DFT results

crystal; space group; functional; result
Zr₂CrB₆; P6/mmm; DFT-r2SCAN; "d(log moment)/d(log volume) 1.40; bulk modulus −V(∂P/∂V) 229 GPa"
ReN₂; P2₁/c; DFT-r2SCAN; "average QTAIM atomic volume of Re 10.4 Å3; average QTAIM atomic volume of N 8.2 Å3"